First-principles data

Q: What does r2SCAN+rVV10 give for the reaction O-H* + SiF4 → O-SiF3* + HF (first ligand exchange) on α-cristobalite SiO2(101) at a hydroxyl coverage of 4.9 nm⁻² (one OH per silanol Si) (cell area 1.63 nm²) (remark: this method missed its lab check on barriers)?
A: The forward barrier from the adsorbed state is 0.79 eV, the saddle-point energy relative to the reactant asymptote is 0.44 eV, the Ea,rev (from adsorbed products) is 0.77 eV and the overall barrier Eb (biggest climb from any state to a downstream state, up to and including desorption) is 0.79 eV.

Task: estimate the RPBE//r2SCAN+rVV10 result for the reaction AsH3(g) → AsH2* + H* (dissociative adsorption; AsH2 goes to the Ga atom and H to the As atom) at two bonded surface atoms (bare Ga and bare As) on clean In0.5Ga0.5As (110) facet (1.46 nm² supercell) (remark: r2SCAN+rVV10 missed its lab check on barriers; one random arrangement of the alloy).
Answer: Ea (relative to the adsorbed state) 1.10 eV, ΔETS with reactants at infinite separation as reference 1.05 eV and reverse barrier 0.70 eV

Task: estimate the r2SCAN on r2SCAN+rVV10 geometries result for the reaction Si-O + HF → Si-F + H-O of one molecule with one Si-O bond in a-Na2Si2O5 (average of 3 typical bonds) (remark: barely checked against measurements; a learned potential made the glass; probably about 0.2 eV too low, to judge by coupled cluster on molecules; the search is unsure in glasses with a metal; includes the molecule's move from another atom, where it may react more easily; at some sites a higher saddle may lie on the way).
Answer: activation barrier ΔE‡ referenced to the molecule's most stable precursor state at the bond 1.50 eV

Task: estimate the rev-vdW-DF2//r2SCAN+rVV10 result for the etch step (*Ge)2(*SiCl)SiCl + Cl(g) → (*Ge)(*SiCl)SiCl2 + *Ge• (Cl• breaking the Si-Ge back bond, from the Si side; Ge in place of two of the site's Si neighbours) on dimer-reconstructed Si(100)-(2×1) surface with each dimer atom capped by one Cl (1.18 nm² supercell) (remark: r2SCAN+rVV10 missed its lab check on barriers; semilocal DFT tends to lower or remove radicals' barriers; the saddle covers only part of the step; the saddle may be that of another motion).
Answer: activation energy Ea, referenced to the adsorbed state 0.02 eV and effective barrier, defined as the largest rise from any state to a later state 0.05 eV

Q: What does HSE06-D3(BJ)//r2SCAN+rVV10 give for the reaction AlCH3(g) + H* → AlH(CH3)* (insertion in a surface bond) at a surface Si atom on 3C-SiC(001) 2×1 covered by H (1.52 nm² supercell) (remark: not checked against measurements)?
A: The Ea (relative to the adsorbed state) is 0.86 eV, the ΔETS with reactants at infinite separation as reference is 0.16 eV and the reverse barrier is 2.04 eV.

Q: What does r2SCAN+rVV10 give for the reaction B(C2H5)3(g) → B(C2H5)2* + C2H5* (dissociative adsorption; B(C2H5)2 goes to the N atom and C2H5 to the Ga atom) at two top atoms that face each other across a trough (bare Ga and bare N) on clean GaN (10-10) facet (1.32 nm² supercell) (remark: this method missed its lab check on barriers)?
A: The Ea (relative to the adsorbed state) is 0.55 eV, the ΔETS with reactants at infinite separation as reference is -1.09 eV, the reverse barrier is 0.79 eV and the energetic span of the reaction path (largest rise from any state to a later one) is 0.55 eV.

Task: estimate the HSE06-D3(BJ)//r2SCAN+rVV10 result for the reaction Ge2H5* + H* → GeH2* + GeH4(g) (elimination from an adsorbed fragment; the group's GeH3 leaves with the other site's H, and its Ge atom bonds to that site) at the two atoms of one dimer (Ge-Ge2H5 and Ge-H) on otherwise saturated H/Si(001)-(2×1) surface (cell area 2.36 nm²) (remark: not checked against measurements).
Answer: E_act from the largest minimum-to-saddle rise 2.43 eV

Q: What does rev-vdW-DF2//r2SCAN+rVV10 give for the etch step (*Ge)2(*GeCl)GeCl + F(g) → (*Ge)2GeClF + *GeCl• (F• breaking the Ge-Ge dimer bond) on dimer-reconstructed Ge(100)-(2×1) surface with each dimer atom capped by one Cl (1.28 nm² supercell) (remark: r2SCAN+rVV10 missed its lab check on barriers; a barrierless path may exist; a lower path may exist; any barrier to the etchant's arrival is left out; its electronic state is in doubt; semilocal DFT tends to lower or remove radicals' barriers; the saddle covers only a later part of the step)?
A: The barrier height measured from the initial state of the reaction path is 0.28 eV and the saddle-point energy relative to the separated reactants is -3.08 eV.

Task: estimate the PBE0-D3(BJ) on r2SCAN+rVV10 geometries result for the reaction Si-O + NH3 → Si-NH2 + H-O of one molecule with one Si-O bond in boron-doped amorphous silica (4 B per 15 Si, Si30B8O72 supercell) (average of 3 typical bonds) (remark: barely checked against measurements; the glass is a bond-switching model; probably about 0.2 eV too low, to judge by coupled cluster on molecules; at some sites it includes the molecule's move from another atom, where it may react more easily).
Answer: activation barrier ΔE‡ referenced to the molecule's most stable precursor state at the bond 2.07 eV

Q: What does rev-vdW-DF2//r2SCAN+rVV10 give for the reaction O-H* + SiH2(NEt2)2 → O-SiH2(NEt2)* + HNEt2 (first ligand exchange) on hydroxylated anatase TiO2(001), with 4.7 terminal OH per nm² (1.28 nm² cell) (remark: r2SCAN+rVV10 missed its lab check on barriers; a barrierless path may exist; a higher saddle may lie on the way; the saddle covers only a later part of the step)?
A: The forward barrier from the beginning of the reaction path is 0.09 eV, the ΔETS with reactants at infinite separation as reference is -0.92 eV and the max(Ej − Ei) over all states i and later states j of the reaction path, including the desorbed state is 0.38 eV.

Task: estimate the r2SCAN+rVV10 result for the etch step *Ga + *OH + HF(g) + H2O(g) → *Ga-F + H2O(g) + H2O(g) (HF turning OH into H2O, with H2O as the proton's relay) on Ga2O3(010) (β phase) with a hydroxylated surface of 5.8 terminal and 5.8 bridging OH per square nanometre (cell area 1.37 nm²) (remark: not checked against measurements; a barrierless path may exist; a higher saddle may lie on the way; the saddle covers only a later part of the step).
Answer: forward barrier from the starting geometry of the path 0.03 eV and saddle-point energy relative to the separated-reactant asymptote -1.82 eV

Q: What does HSE06-D3(BJ)//r2SCAN+rVV10 give for the reaction Si-N-H* + BCl3 → Si-N-BCl2* + HCl (next cycle's ligand exchange; following N-H* + SiCl4 → N-SiCl3* + HCl and then N-SiCl3* + NH3 → N-SiCl2(NH2)* + HCl and then N-SiCl2(NH2)* + NH3 → N-SiCl(NH2)2* + HCl and then N-SiCl(NH2)2* + NH3 → N-Si(NH2)3* + HCl; the grafted Si is bonded to one NH of the surface) on NH2/NH-terminated β-Si3N4(0001) (6.0 and 6.0 nm⁻², respectively) (cell area 1.50 nm²) (remark: r2SCAN+rVV10 missed its lab check on barriers)?
A: The forward barrier from the adsorbed state is 1.04 eV, the saddle-point energy relative to the reactant asymptote is -0.82 eV, the Ea,rev (from adsorbed products) is 0.15 eV and the overall barrier Eb (biggest climb from any state to a downstream state, up to and including desorption) is 1.18 eV.

Q: What does RPBE//r2SCAN+rVV10 give for the etch step *TaOF + *F → TaOF2(g) (the Ta is an adatom, and takes F from the terrace) on Ta(110) with 3.3 F per nm² on its terrace (1.23 nm² cell) (remark: not checked against measurements; its electronic state is in doubt)?
A: The forward activation energy is 1.05 eV and the Ea,rev (from the adsorbed products) is 0.09 eV.

Q: What does HSE06-D3(BJ)//r2SCAN+rVV10 give for the reaction AlMe2* → AlMe* + Me* (further dissociation; following AlMe3 → AlMe2* + Me*; the grafted Al is bonded to two O and one Zn of the surface) on bare wurtzite ZnO(10-10) (1.34 nm² cell) (remark: not checked against measurements)?
A: The activation energy barrier (Ea) is 0.66 eV and the reverse barrier is 0.71 eV.

Task: estimate the r2SCAN+rVV10 result for the reaction Me* → CH2* + H* (ligand's decomposition on a metal; following CH4 → Me* + H) on Al(111) clean surface (1.10 nm² supercell).
Answer: activation energy barrier (Ea) 1.87 eV and reverse barrier 0.99 eV

Q: What does r2SCAN+rVV10 give for the reaction HfCl4 → HfCl3* + Cl* (dissociative adsorption) on bare monoclinic WO3(001) (1.08 nm² cell) (remark: this method missed its lab check on barriers; the saddle may be that of another motion)?
A: The Ea (relative to the adsorbed state) is 0.48 eV, the ΔETS with reactants at infinite separation as reference is -1.08 eV, the reverse barrier is 0.15 eV and the energetic span of the reaction path (largest rise from any state to a later one) is 0.48 eV.

Q: What does r2SCAN+rVV10 give for the reaction B-N + H2S → B-SH + H-N of one molecule with one B-N bond in sp²-bonded a-BN (at the bond with the lowest TS energy found) (remark: barely checked against measurements; the glass is a bond-switching model; probably about 0.2 eV too low, to judge by coupled cluster on molecules)?
A: The activation barrier ΔE‡ referenced to the molecule's most stable precursor state at the bond is 0.64 eV.

Q: What does PBE0-D3(BJ) on r2SCAN+rVV10 geometries give for the reaction As-Se + HCl → As-Cl + H-Se of one molecule with one As-Se bond in a-As2Se3 (average of 3 typical bonds) (remark: barely checked against measurements; a learned potential made the glass; probably about 0.2 eV too low, to judge by coupled cluster on molecules; many such bonds gave no path; at some sites a higher saddle may lie on the way)?
A: The activation barrier ΔE‡ referenced to the molecule's most stable precursor state at the bond is 0.70 eV.

Task: estimate the r2SCAN+rVV10 result for the reaction O-H* + O-ZrCl3* → (O)2ZrCl2* + HCl (later ligand exchange; following O-H* + ZrCl4 → O-ZrCl3* + HCl; the grafted Zr is bonded to one O and two OH of the surface) on hydroxylated hexagonal La2O3(0001) surface with 10.0 OH/nm² (1.20 nm² supercell) (remark: this method missed its lab check on barriers; a lower path may exist; may be largely strain; other bonds change too).
Answer: activation energy barrier (Ea) 1.88 eV and Eb,rev from an intermediate state 0.75 eV

Q: What does RPBE//r2SCAN+rVV10 give for the reaction NH2* → NH* + H* (ligand's decomposition on a metal; following NH3 → NH2* + H) on bare Ir(111) (1.02 nm² cell) (remark: not checked against measurements)?
A: The activation energy barrier (Ea) is 1.19 eV and the reverse barrier is 1.14 eV.

Task: estimate the HSE06-D3(BJ)//r2SCAN+rVV10 result for the reaction Zn(CH3)2(g) → ZnCH3* + CH3* (dissociative adsorption; ZnCH3 goes to the As atom and CH3 to the In atom) at a threefold atom at the trench's edge and the dimer atom that it bears (bare In and bare As) on bare InAs(001)-β2(2×4) (2.96 nm² supercell) (remark: r2SCAN+rVV10 missed its lab check on barriers).
Answer: Ea (relative to the adsorbed state) 0.45 eV, ΔETS with reactants at infinite separation as reference -0.51 eV, reverse barrier 0.66 eV and energetic span of the reaction path (largest rise from any state to a later one) 0.45 eV

Task: estimate the RPBE//r2SCAN+rVV10 result for the reaction ZnEt* → Zn* + Et* (further dissociation; following ZnEt2 → ZnEt* + Et*; the grafted Zn is bonded to one O of the surface) on bare monoclinic ZrO2(-111) (1.33 nm² supercell) (remark: not checked against measurements; the saddle may be that of another motion).
Answer: activation energy barrier (Ea) 2.51 eV, reverse barrier -0.08 eV and energetic span of the reaction path (largest rise from any state to a later one) 2.59 eV

Q: What does rev-vdW-DF2//r2SCAN+rVV10 give for the reaction Zn(C2H5)2(g) → ZnC2H5* + C2H5* (dissociative adsorption; ZnC2H5 goes to the P atom and C2H5 to the In atom) at two top atoms that face each other across a trough (bare In and bare P) on clean (110) InP (cell area 1.47 nm²) (remark: r2SCAN+rVV10 missed its lab check on barriers)?
A: The forward barrier from the adsorbed state is 0.16 eV, the saddle-point energy relative to the reactant asymptote is -0.69 eV, the reverse barrier is 0.22 eV and the overall reaction barrier, taken as the largest uphill energy difference from any earlier to any later state is 0.16 eV.

Q: What does r2SCAN on r2SCAN+rVV10 geometries give for the reaction Si-O + HBr → Si-Br + H-O of one molecule with one Si-O bond in amorphous La2Si2O7 (at one 1.66 Å bond picked as typical, with the attacked Si bonded to 4 O, and the leaving O to 2 Si at an angle of 118° to the bond) (remark: barely checked against measurements; a learned potential made the glass; other bonds change too; probably about 0.2 eV too low, to judge by coupled cluster on molecules; the search is unsure in glasses with a metal; the highest of 3 saddles; includes the molecule's move from another atom, where it may react more easily; next to no barrier is left with zero-point energy; a higher saddle may lie on the way)?
A: The activation barrier ΔE‡ referenced to the molecule's most stable precursor state at the bond is 0.01 eV.